{"formula": "α-cristobalite SiO2(101) with 4.9 single silanols per nm²", "case": "band of the O-H stretch of OH bonded to Hf (the highest in wavenumber of 3 such; one mode per cell) at the reacting site before the step Hf-O-H* + TiCl4 → Hf-O-TiCl3* + HCl (earlier: HfCl4 binds at O-H and loses Cl as HCl, then H2O replaces the grafted group's Cl with OH, releasing HCl (three times)), 1.6 nm² cell", "xc": "r²SCAN+rVV10", "remark": "not checked against measurements", "IR intensity per cell with the field normal to the surface [km/mol]": 100}